Computed values

[rev-vdW-DF2] Mn₃GeO₄ [#8], +1% uniaxial strain along [010]: average DOS within approximately ±0.2 eV of the Fermi level = 0.455 states/eV per atom, spin polarisation of the electronic states near the Fermi level = -0.75 %, maximum spin magnetic moment on a single atom = 4.199 Bohr magnetons, elastic strain energy = 0.376 meV atom⁻¹, uniaxial stress σ (positive in tension) = 1.142 GPa
[GGA-PBE] YRu2Si2 [I4/mmm]: average DOS within approximately ±0.2 eV of the Fermi level = 0.511 states/eV per atom
[GGA-PBEsol] Pd₂Ge [#194]: average DOS within approximately ±0.2 eV of the Fermi level = 0.563 states/eV per atom
[vdW-DF-C09] CoNiI₄ [#12], +2% biaxial strain in the (100) plane: average DOS within approximately ±0.2 eV of the Fermi level = 0.876 states/eV per atom, spin polarisation of the electronic states near the Fermi level = 31.70 %, maximum spin magnetic moment on a single atom = 1.154 Bohr magnetons
[GGA-PBE] Rb₃In [#225], at 6 GPa: average DOS within approximately ±0.2 eV of the Fermi level = 1.394 states/eV per atom, ⟨vF⟩ = 2.712 10⁵ m/s
[SCAN] AuGaSe2 [R3m]: average DOS within approximately ±0.2 eV of the Fermi level = 0.216 states/eV per atom, ⟨vF⟩ = 3.767 10⁵ m/s
[r2SCAN+D4] rhombohedral Sb, +1% biaxial strain in the (0001) plane, other dimensions held (remark: doubtful: the k-mesh, or the interpolation on it, may be too coarse): average DOS within approximately ±0.2 eV of the Fermi level = 0.060 states/eV per atom
[GGA-PBE] L10 NiFe, +1% biaxial strain in the (001) plane: average DOS within approximately ±0.2 eV of the Fermi level = 0.647 states/eV per atom, ⟨vF⟩ = 4.646 10⁵ m/s, spin polarisation of the electronic states near the Fermi level = -49.77 %, maximum spin magnetic moment on a single atom = 2.657 Bohr magnetons, elastic strain energy = 1.722 meV atom⁻¹, mean in-plane stress (negative in compression) = 2.397 GPa; vs experiment: unstrained Fe0.5Ni0.5 (alloy, Fm-3m): ordered moment = 2.6 μB (for Fe, neutron diffraction and magnetometry)
[LDA] Ni₃Zn₃GaSb [#38], at 4 GPa: average DOS within approximately ±0.2 eV of the Fermi level = 0.387 states/eV per atom
[GGA-PBEsol] NiCdPb₈ [#21], on the lattice of NiCdSn8: average DOS within approximately ±0.2 eV of the Fermi level = 0.462 states/eV per atom
[GGA-PBEsol] CaNiZn [#74], at 3 GPa: average DOS within approximately ±0.2 eV of the Fermi level = 0.620 states/eV per atom
[GGA-PBEsol] VN [#187], on the lattice of TaN (remark: doubtful): average DOS within approximately ±0.2 eV of the Fermi level = 0.188 states/eV per atom
[r²SCAN] Pt₄GeSi [#187]: average DOS within approximately ±0.2 eV of the Fermi level = 0.422 states/eV per atom
[r2SCAN+rVV10] L12 Fe₃Pd [#221]: average DOS within approximately ±0.2 eV of the Fermi level = 0.957 states/eV per atom, spin polarisation of the electronic states near the Fermi level = -74.25 %, maximum spin magnetic moment on a single atom = 2.958 Bohr magnetons
[GGA-PBEsol] Hf₇V [#187], -2% biaxial strain in the (0001) plane (remark: doubtful: the average over energy may be far from the value at the Fermi level itself, and can even change the other way): average DOS within approximately ±0.2 eV of the Fermi level = 1.213 states/eV per atom
[PBE+rVV10L] Zr₂S₃Te [#156]: average DOS within approximately ±0.2 eV of the Fermi level = 0.521 states/eV per atom